formula, symmetry, system, functional, remark, substitutional energy [eV]
Bi2Cl2STe, "P3m1, #156", "Br_Cl defect (site 1 of 2), 1 in 8", r²SCAN+D3(BJ), -, 0.23
HS2Ta, "R3m, #160", "I_S defect (site 1 of 2), 1 in 14", DFT (LDA), doubtful: it includes the strain energy of another functional's geometry, 1.85
NbCr4Ga, F-43m, "Sn substituting for Ga, 1 in 4", hybrid DFT (HSE06), -, 0.26
Se4Ti3, "P6_3/m, #176", "C_Se defect (6-fold site), 1 in 16", PET-OMat-S (machine-learned potential), -, 1.94
CuLi2O2, "C2/m, #12", "Ni_Li defect, 1 in 12", DFT (r2SCAN), -, 3.14
CuGa2Rh4Zn, "P4/mmm, #123", "Pb_Ga defect (site 2 of 2), 1 in 8", DFT (PBEsol), -, 1.83
Co7Ge6Zr4, "Im-3m, #229", "Ag_Zr defect, 1 in 8", DFT (r2SCAN), -, 3.14
MgNi2P2, "I4/mmm, #139", "Mn_Ni defect, 1 in 10", SCAN+rVV10, doubtful: it includes the strain energy of another functional's geometry, 0.42
LiPdScSn, "F-43m, #216", "Pb_Sn defect, 1 in 8", hybrid DFT (HSE06), doubtful: it includes the strain energy of another functional's geometry, 0.69
Al9Co2Sr, "P6/mmm, #191", "Pt_Co defect, 1 in 4", AM05, doubtful: it includes the strain energy of another functional's geometry, -0.29
2H-BaNiO3, -, "W_Ni defect, 1 in 6", hybrid DFT (HSE06), doubtful: it includes the strain energy of another functional's geometry, -5.82
S2Ti, "I4_1/amd, #141", "Mo_Ti defect, 1 in 8", hybrid DFT (HSE06), doubtful: it includes the strain energy of another functional's geometry, 3.24
BaAu2GaSi, Cmme, "Ni substituting for Au (4-fold site), 1 in 12", hybrid DFT (HSE06), -, 0.28
Cu2GeK2S4, "P2/c, #13", "Cs_K defect (site 2 of 2), 1 in 8", MACE-MPA-0 (machine-learned potential), -, 0.15
Mg2PdAu4Zn, P4/mmm, "In substituting for Au, 1 in 16", PET-OMAD-S (machine-learned potential), -, 0.36
ordered ZnS0.5Se0.5, "Pmc2_1, #26", "Al_Zn defect (site 3 of 4), 1 in 16", r²SCAN+SOC, -, 1.35
W2B, I4/mcm, "Y substituting for W, 1 in 16", AM05, doubtful: it includes the strain energy of another functional's geometry, 1.94
W2MoS5Te, P3m1, "As substituting for S (site 2 of 5), 1 in 20", MS2, doubtful: it includes the strain energy of another functional's geometry, 1.86
Cu2YZn3, "P6/mmm, #191", "Cd_Cu defect, 1 in 12", hybrid DFT (HSE06), -, 0.41
C2GeSnTi4, "P-6m2, #187", "Zn_Sn defect, 1 in 4", r²SCAN+SOC, -, -0.09
CCr4N3Nb4, "Amm2, #38", "Cl_N defect (site 2 of 2), 1 in 6", hybrid DFT (HSE06), -, 4.77
S3Tl2Zr, "P2_1/m, #11", "Ti_Zr defect, 1 in 4", rVV10, -, 1.07
Ca2S6Y3, "C2/m, #12", "Cl_S defect (site 2 of 2), 1 in 18", DFT (PBEsol), -, 0.57
CaMgCu, P21/c, "Li substituting for Mg, 1 in 8", optB88-vdW, doubtful: it includes the strain energy of another functional's geometry, 0.17